First-principles data

BaAg2GeSe3S (space group Cm) / r²SCAN+rVV10 shifted to the HSE06 gap / refractive index at 589 nm (at 5° from a) 2.65 / refractive index at 589 nm (nearly perpendicular to the ab plane) 2.93 / refractive index at 589 nm (along b) 2.97
CaMn2AsN (space group Cmcm) / r²SCAN shifted to the HSE06 gap / refractive index at 589 nm (along a) 4.17 / refractive index at 589 nm (along b) 4.21 / refractive index at 589 nm (along c) 4.09
rhombohedral Li2AgRhBr6 (space group R3, no. 146) / r²SCAN shifted to the HSE06 gap / refractive index at 589 nm (across c) 2.53 / refractive index at 589 nm (along c) 2.59
triclinic C14H28N2O8 (space group P-1, no. 2) / r²SCAN+rVV10 shifted to the HSE06 gap / refractive index at 589 nm (at 35° from b) 1.52 / refractive index at 589 nm (at 37° from c) 1.59 / refractive index at 589 nm (at 53° from a) 1.68
tetragonal PbBiO2I (lead bismuth oxyiodide) (space group I4mm, no. 107) / r²SCAN shifted to the HSE06 gap + SOC / refractive index at 589 nm (across c) 3.01 / refractive index at 589 nm (along c) 2.69
orthorhombic FeCrO2F2 (space group Pmm2, no. 25) / r²SCAN+U+rVV10 shifted to the HSE06 gap / refractive index at 589 nm (along a) 2.00 / refractive index at 589 nm (along b) 2.12 / refractive index at 589 nm (along c) 1.86
monoclinic Ca3Ga2P4 (space group C2/c, no. 15) / r²SCAN shifted to the HSE06 gap / refractive index at 589 nm (at 41° from c) 3.15 / refractive index at 589 nm (at 40° from a) 3.35 / refractive index at 589 nm (along b) 3.45
trigonal WMo3Se2S6 (space group P3m1, no. 156) / r²SCAN+rVV10 shifted to the HSE06 gap / refractive index at 589 nm (across c) 4.96 / refractive index at 589 nm (along c) 3.22
monoclinic CeP5 (space group P2_1/m, no. 11) / r²SCAN shifted to the HSE06 gap / refractive index at 589 nm (at 18° from b) 3.86 / refractive index at 589 nm (at 20° from c) 3.91 / refractive index at 589 nm (nearly perpendicular to the bc plane) 3.97
monoclinic BaYCo4O7 (Y-114) (space group Cc, no. 9) / r²SCAN+U shifted to the HSE06 gap / refractive index at 589 nm (at 16° from a) 2.06 / refractive index at 589 nm (along b) 2.21 / refractive index at 589 nm (at 17° from c) 2.23
rhombohedral K3B6O10Br (space group R3m, no. 160) / r²SCAN shifted to the HSE06 gap / refractive index at 589 nm (across c) 1.62 / refractive index at 589 nm (along c) 1.58
Ac2AuP2O (space group C2/m) / r²SCAN shifted to the HSE06 gap / refractive index at 589 nm (perpendicular to the bc plane) 3.24 / refractive index at 589 nm (along c) 3.55 / refractive index at 589 nm (along b) 4.21
monoclinic LaInGeS4 (space group P2_1, no. 4) / r²SCAN+rVV10 shifted to the HSE06 gap / refractive index at 589 nm (along b) 2.66 / refractive index at 589 nm (at 32° from a) 2.73 / refractive index at 589 nm (at 14° from c) 2.94
tetragonal BaCaLaBiO6 (space group P4_2/nnm, no. 134) / r²SCAN shifted to the HSE06 gap / refractive index at 589 nm (across c) 2.08 / refractive index at 589 nm (along c) 2.04
monoclinic K2Pu2SnS6 (space group C2/m, no. 12) / r²SCAN+rVV10 shifted to the HSE06 gap / refractive index at 589 nm (along b) 2.14 / refractive index at 589 nm (nearly perpendicular to the bc plane) 2.66 / refractive index at 589 nm (at 7° from c) 2.15
KAgOsBr6 (space group P312) / r²SCAN+rVV10 shifted to the HSE06 gap / refractive index at 589 nm (across c) 1.35 / refractive index at 589 nm (along c) 2.02
triclinic BiFe2SnO6 (space group P1, no. 1) / r²SCAN+U shifted to the HSE06 gap / refractive index at 589 nm (nearly perpendicular to the ab plane) 2.36 / refractive index at 589 nm (at 37° from a) 2.42 / refractive index at 589 nm (at 8° from b) 2.43
monoclinic Ca3UO6 (tricalcium uranate) (space group P2_1/c, no. 14) / r²SCAN shifted to the HSE06 gap / refractive index at 589 nm (at 15° from c) 1.95 / refractive index at 589 nm (along b) 1.96 / refractive index at 589 nm (at 19° from a) 1.98
SrSb2O6 (space group P63/mcm) / r²SCAN shifted to the HSE06 gap / refractive index at 589 nm (across c) 1.82 / refractive index at 589 nm (along c) 1.77
monoclinic Na3Sr2TaO6 (space group C2/m, no. 12) / r²SCAN shifted to the HSE06 gap / refractive index at 589 nm (nearly perpendicular to the ab plane) 1.81 / refractive index at 589 nm (at 6° from a) 1.86 / refractive index at 589 nm (along b) 1.86
monoclinic Cd3(C4O4)2(OH)2 (space group C2/m, no. 12) / r²SCAN+rVV10 shifted to the HSE06 gap / refractive index at 589 nm (at 26° from c) 1.62 / refractive index at 589 nm (at 53° from a) 2.12 / refractive index at 589 nm (along b) 2.13
SrCaI4 (space group P2/m) / r²SCAN+rVV10 shifted to the HSE06 gap / refractive index at 589 nm (perpendicular to the bc plane) 1.94 / refractive index at 589 nm (along b) 1.95 / refractive index at 589 nm (along c) 1.96
monoclinic Bi4(Te2O10)(IO3)2Cl2 (space group Cc, no. 9) / r²SCAN shifted to the HSE06 gap / refractive index at 589 nm (at 26° from c) 2.13 / refractive index at 589 nm (at 12° from a) 2.19 / refractive index at 589 nm (along b) 2.20
C12H6N4O2S (space group P-1) / r²SCAN+rVV10 shifted to the HSE06 gap / refractive index at 589 nm (at 47° from a) 1.64 / refractive index at 589 nm (at 42° from c) 2.20 / refractive index at 589 nm (at 43° from a) 2.46